We ran PET-OMat-S (machine-learned potential) on TiBiFe₂O₆ in R3 (remark: without LO-TO splitting) and found that its top zone-centre optical mode is 610 cm-1.
When WMoO$_{6}$ in P4mm, tetragonal is calculated with PBE (remark: without LO-TO splitting), the top zone-centre optical mode is 985 cm-1.